Simulation summary

Compound & Case & Theory & Remark & ΔE_B(Ga 1s, initial state) with respect to the pristine-film Ga average [eV] & Ga 1s binding energy shift in the initial-state approximation, relative to the same atom without the defect [eV] \\
\hline
amorphous InGaZnO4 of low density (5.53 g/cm³) & Ga atom (bonded to 4 O; 3.32 Å from the defect) at an O vacancy (charge 0; the missing O was bonded to 2 In and 1 Ga; nearest metals Ga at 1.2 Å, In at 1.8 Å, In at 2.6 Å, Ga at 3.3 Å and Zn at 3.6 Å) & DFT (r2SCAN) & not checked against measurements; a learned potential made the glass; with the core hole its sign may differ & 0.17 & -0.04 \\